DFT results

- Sr-Au compound SrAu2 (P6/mmm), partner: sapphire(0001): r²SCAN+rVV10 Wad on sapphire(0001) (r²SCAN+rVV10) 1.96 J/m², wetting ratio Wa/Wc on α-Al₂O₃(0001) from r2SCAN with rVV10 dispersion 0.94
- Sr-Pd-Pt-Bi compound SrPdPtBi2 (P21/m): r²SCAN+rVV10 Wad on sapphire(0001) (r²SCAN+rVV10) 1.22 J/m², γ_int with sapphire(0001) (r²SCAN+rVV10) 1.73 J/m², wetting ratio Wa/Wc on α-Al₂O₃(0001) from r2SCAN with rVV10 dispersion 0.74
- CHf2N (P4/mmm): r²SCAN+rVV10 Wad on sapphire(0001) (r²SCAN+rVV10) 1.51 J/m², wetting ratio Wa/Wc on α-Al₂O₃(0001) from r2SCAN with rVV10 dispersion 0.36
- ordered Ba0.5Sr0.5Pb3 (P3m1): r²SCAN+rVV10 Wad on sapphire(0001) (r²SCAN+rVV10) 1.09 J/m², wetting ratio Wa/Wc on α-Al₂O₃(0001) from r2SCAN with rVV10 dispersion 1.1
- Ti4N (titanium nitride) (Cmmm): r²SCAN+rVV10 Wad on sapphire(0001) (r²SCAN+rVV10) 2.19 J/m², γ_int with sapphire(0001) (r²SCAN+rVV10) 2.33 J/m², wetting ratio Wa/Wc on α-Al₂O₃(0001) from r2SCAN with rVV10 dispersion 0.46
- CHf4N2 (C2/m): r²SCAN+rVV10 Wad on sapphire(0001) (r²SCAN+rVV10) 1.66 J/m², γ_int with sapphire(0001) (r²SCAN+rVV10) 2.50 J/m², wetting ratio Wa/Wc on α-Al₂O₃(0001) from r2SCAN with rVV10 dispersion 0.41
- CaCuGe2 (calcium copper germanide) (Cmcm): r²SCAN+rVV10 Wad on sapphire(0001) (r²SCAN+rVV10) 1.52 J/m²